trigonal PdFeRe in P3m1, no. 156 was studied in r2SCAN (remark: not the ground state; doubtful), where its DOS near EF (about ±0.2 eV) equals 0.919 states/eV per atom, its average vF equals 3.946 10⁵ m/s, its Voigt–Reuss–Hill shear modulus equals 121.5 GPa, its modulus of elasticity (Hill average) equals 317.4 GPa, its C11 equals 502.4 GPa and its C12 equals 232.2 GPa.
Within HSE06, Ag7Sn in Fm-3m is found to have a DOS near EF (about ±0.2 eV) of 0.254 states/eV per atom.